r2SCAN+rVV10 gives Ba3InSe4Br in No. 140 a Pugh's ratio B/G of 1.72, a longitudinal acoustic velocity of 3.50 km/s, a transverse speed of sound of 2.00 km/s, a Debye-averaged speed of sound of 2.22 km/s, a Debye temperature of 210 K and a minimum phonon thermal conductivity of 0.42 W/m-K. r2SCAN+rVV10 predicts that phosphorus pentasulfide in No. 2 has a m_h* (33° from c*) of 2.2 mₑ, a m_h* (34° from b) of 4.6 mₑ and an effective hole mass along a direction tilted 45° from the c axis of 11 mₑ. r2SCAN+rVV10 shifted to the HSE06 gap gives K2HfSb2O6 in No. 164 a refractive index in the long-wavelength limit of 1.88, a high-frequency dielectric constant of 3.52, a refractive index at 589 nm of 1.93, a Δn (long-wavelength limit) of 0.074, a Δn(589 nm) of 0.089 and an Abbe number V_d of 23. DFT (r2SCAN) predicts that YIr2Ge2 in I4/mmm has a V_zz(Y) of -4.07 ×10²¹ V/m², an asymmetry parameter of the electric field gradient at Y of 0.00, a V_zz(Ge) of 2.75 ×10²¹ V/m², an asymmetry parameter of the electric field gradient at Ge of 0.00, a size of the Ge NMR quadrupolar coupling C_Q of 13.0 MHz and a highest Ge NQR frequency of 2.17 MHz. DFT (r2SCAN) gives Cr4AsP3 in No. 25 a theoretical bandgap of 0.0 eV. DFT (r2SCAN) predicts that BaPdCu in P-6m2 has a wavelength at the reflectance minimum of 400 nm and a dip reflectance of 41 %. DFT (r2SCAN) gives NpPd2Ge2 in No. 139 a Ge 4s electron count per atom (filled states) of 1.3, a germanium 4s band centre (filled states only, Fermi level at zero) of -9.16 eV, a Ge 4p electron count per atom (filled states) of 2.8 and a germanium 4p band centre (filled states only, Fermi level at zero) of -3.34 eV. r2SCAN+rVV10 predicts that TaOBr2Cl in No. 12 has a mean Ta Bader volume of 10.9 Å^3, a mean O Bader volume of 14.4 Å^3, a mean Br Bader volume of 33.9 Å^3 and a mean Cl Bader volume of 30.2 Å^3. r2SCAN+rVV10 gives Rb3LaPu2S6 in No. 12 an average Bader charge of Rb of 0.80 e, an average Bader charge of La of 1.91 e, an average Bader charge of Pu of 1.84 e and an average Bader charge of S of -1.33 e. DFT (r2SCAN) gives Ti4Zn5Ga2 in No. 10 a V_zz(Ga) of 4.51 ×10²¹ V/m², an asymmetry parameter of the electric field gradient at Ga of 0.29, a size of the Ga NMR quadrupolar coupling C_Q of 18.7 MHz and a highest Ga NQR frequency of 9.45 MHz. DFT (r2SCAN) predicts that TiCoB in No. 62 has a R(450 nm) of 55 %, a R(550 nm) of 57 %, a R(633 nm) of 57 % and a R(650 nm) of 56 %. DFT (r2SCAN) predicts that Ti4Ru7Sb6 in No. 229 has a density of electronic states at ε_F of 0.62 per eV per atom.